r²SCAN run on Nb2Ti2CN (Pm), on the lattice of Hf2Ti2CN finished: density of states within about 0.2 eV of the Fermi level = 0.488 states/eV per atom, Drude plasma energy (mean over directions) = 3.193 eV, resistivity times mean free path, ρλ (mean over directions) = 17.06 10⁻¹⁶ Ω m²
r²SCAN run on PtHg2Zn3 (#123) finished: density of states within about 0.2 eV of the Fermi level = 0.295 states/eV per atom
GGA-PBEsol run on ZrCu2In (#47) finished: density of states within about 0.2 eV of the Fermi level = 0.558 states/eV per atom, mean Fermi velocity = 5.634 10⁵ m/s, shear modulus (Hill average) = 35.22 GPa, Young's modulus (Hill average) = 95.90 GPa, Drude plasma energy (mean over directions) = 5.795 eV, resistivity times mean free path, ρλ (mean over directions) = 9.534 10⁻¹⁶ Ω m²
r²SCAN run on Ir4NiSi2 (R-3m), +1.5% biaxial strain in the (0001) plane finished: density of states within about 0.2 eV of the Fermi level = 0.575 states/eV per atom, energy relative to the unstrained cell = 9.287 meV/atom, mean in-plane stress, positive in tension = 7.143 GPa
r2SCAN+D3(BJ) run on Sn3Ge4C (#156), at p = 6 GPa finished: density of states within about 0.2 eV of the Fermi level = 0.136 states/eV per atom
r²SCAN run on TiCo2In (Fm-3m) (remark: doubtful) finished: density of states within about 0.2 eV of the Fermi level = 0.497 states/eV per atom, mean Fermi velocity = 3.485 10⁵ m/s, spin polarisation near the Fermi level = 15.69 %, largest spin moment on one atom = 1.006 μB
MS1 run on Ti3HfCN3 (#99) finished: density of states within about 0.2 eV of the Fermi level = 0.357 states/eV per atom
MS-PBEl run on Nb2GeC MAX phase (#194), at the lattice parameters of Nb2AuC finished: density of states within about 0.2 eV of the Fermi level = 0.476 states/eV per atom
MS0 run on SrMgCu2Ge2 (P-3m1), on the lattice of SrMgZn2Ge2 finished: density of states within about 0.2 eV of the Fermi level = 0.471 states/eV per atom
PBEsol+SOC run on TiFe3Al2 (#123) finished: density of states within about 0.2 eV of the Fermi level = 0.978 states/eV per atom, largest spin moment on one atom = 0.930 μB, largest orbital moment on one atom, in size = 0.052 μB
HISS+SOC run on CaLu2SbN (#123), at the lattice parameters of CaLa2SbN finished: density of states within about 0.2 eV of the Fermi level = 0.764 states/eV per atom
HSE06+D3(BJ) run on TaS2 (#166), -0.8% axial strain in the [1-100] direction finished: density of states within about 0.2 eV of the Fermi level = 0.377 states/eV per atom, mean Fermi velocity = 6.832 10⁵ m/s, energy relative to the unstrained cell = 0.751 meV/atom, uniaxial stress, positive in tension = -1.622 GPa
PBEsol+U run on rutile VO2 (#136), at the lattice parameters of CrO2 finished: density of states within about 0.2 eV of the Fermi level = 0.089 states/eV per atom, spin polarisation near the Fermi level = 100 %, largest spin moment on one atom = 1.010 μB
GGA-PBEsol run on ScRh2CuB (P4/mmm) finished: density of states within about 0.2 eV of the Fermi level = 0.334 states/eV per atom, shear modulus (Hill average) = 44.64 GPa, Young's modulus (Hill average) = 124.3 GPa, elastic constant C11 = 386.0 GPa, elastic constant C12 = 134.5 GPa, elastic constant C13 = 88.69 GPa
HSE12s run on In7Sn2 (#162), +1.6% biaxial strain parallel to (11-20) finished: density of states within about 0.2 eV of the Fermi level = 0.415 states/eV per atom, energy relative to the unstrained cell = 2.982 meV/atom, mean in-plane stress, positive in tension = 1.186 GPa
r2SCAN-L run on PtAuZn (#107) finished: density of states within about 0.2 eV of the Fermi level = 0.284 states/eV per atom, mean Fermi velocity = 9.780 10⁵ m/s
TPSS run on Co2Cd2Ge (#164) finished: density of states within about 0.2 eV of the Fermi level = 0.764 states/eV per atom
r²SCAN run on WMo2 (#2), +1.5% biaxial strain parallel to (010) finished: density of states within about 0.2 eV of the Fermi level = 0.521 states/eV per atom, energy relative to the unstrained cell = 10.46 meV/atom, mean in-plane stress, positive in tension = 7.035 GPa
LDA+SOC run on YZn2Si2 (#12), at the lattice parameters of YAl2Si2 finished: density of states within about 0.2 eV of the Fermi level = 0.310 states/eV per atom
SCAN+rVV10 run on Co2AgSi2 (#127) finished: density of states within about 0.2 eV of the Fermi level = 0.298 states/eV per atom
HSE run on HfPdNi2Ge2 (#99), +3% biaxial strain parallel to (001) finished: density of states within about 0.2 eV of the Fermi level = 0.599 states/eV per atom
mBEEF run on Mn2CSb (P63/mmc) finished: density of states within about 0.2 eV of the Fermi level = 0.427 states/eV per atom, spin polarisation near the Fermi level = -22.00 %, largest spin moment on one atom = 2.756 μB
PBEsol+SOC run on ZrNi2As2 (#139) finished: density of states within about 0.2 eV of the Fermi level = 0.543 states/eV per atom
r2SCAN+SOC run on HfAu2 (#139) finished: density of states within about 0.2 eV of the Fermi level = 0.484 states/eV per atom
r²SCAN run on ZrAgAl (#187), -1.5% axial strain in the [0001] direction finished: density of states within about 0.2 eV of the Fermi level = 0.611 states/eV per atom, mean Fermi velocity = 3.885 10⁵ m/s, energy relative to the unstrained cell = 1.471 meV/atom, uniaxial stress, positive in tension = -1.279 GPa
HSE run on BaAgZn2 (#166) finished: density of states within about 0.2 eV of the Fermi level = 0.497 states/eV per atom, mean Fermi velocity = 6.692 10⁵ m/s
HISS run on HfTi2Au (#123), at the lattice parameters of HfZr2Au finished: density of states within about 0.2 eV of the Fermi level = 0.450 states/eV per atom, mean Fermi velocity = 3.115 10⁵ m/s
HSE run on LiCo2Si (Fm-3m) finished: density of states within about 0.2 eV of the Fermi level = 0.242 states/eV per atom, mean Fermi velocity = 8.385 10⁵ m/s
SCAN+rVV10 run on Sc2IrAg (#225), at the lattice parameters of Sc2IrCu finished: density of states within about 0.2 eV of the Fermi level = 0.471 states/eV per atom, mean Fermi velocity = 5.536 10⁵ m/s
r²SCAN run on Ti2ZnIn (#123) finished: density of states within about 0.2 eV of the Fermi level = 0.924 states/eV per atom, mean Fermi velocity = 3.256 10⁵ m/s
BEEF-vdW run on FeCo2Mg4 (#139) finished: density of states within about 0.2 eV of the Fermi level = 1.088 states/eV per atom, spin polarisation near the Fermi level = -64.43 %, largest spin moment on one atom = 2.400 μB
DFT-LDA run on Sc2Ti3Ir (#166) finished: density of states within about 0.2 eV of the Fermi level = 2.305 states/eV per atom, spin polarisation near the Fermi level = 2.07 %, largest spin moment on one atom = 0.153 μB